Mn4Y8Ba5O21 (I4/m, #87) | HSE | calculated Eg: 3.24 eV
PtFe3 (P-6m2, #187) | r²SCAN | calculated Eg: 0.00 eV
YAlS3 (Ama2) | HSE | calculated Eg: 3.28 eV
C6H10S (C2/c, #15) | evGW0 | calculated Eg: 6.95 eV
BeGeP2 (I-42d, #122) | HSE | calculated Eg: 1.60 eV
Sc2TeS2 (Immm, #71) | HSE | calculated Eg: 1.61 eV
Ga4In2O9 (P-3c1, #165) | HSE | calculated Eg: 3.71 eV
Ir3Co (I4/mmm, #139) | GGA-PBEsol | calculated Eg: 0.00 eV
chalcopyrite CGSe | GW (G₀W₀@HSE06) | calculated Eg: 1.29 eV; vs experiment: band gap = 1.63 eV
Ti4FeMgO10 (Amm2, #38) | HSE | calculated Eg: 2.04 eV
LaLi3S3 (R-3, #148) | HSE | calculated Eg: 3.94 eV
hexahydroborite (Ca[B(OH)4]2·2H2O) | HSE | calculated Eg: 7.52 eV
Na3Ca4P3O15Te (P6_3, #173) | HSE | calculated Eg: 6.26 eV
PrCrO4 (I41/amd) | HSE (remark: 4f levels left out) | calculated Eg: 2.27 eV
Sc2Th (R-3m, #166) | r²SCAN | calculated Eg: 0.00 eV
SnAg2F7 (C2/c, #15) | r2SCAN+rVV10 | calculated Eg: 0.50 eV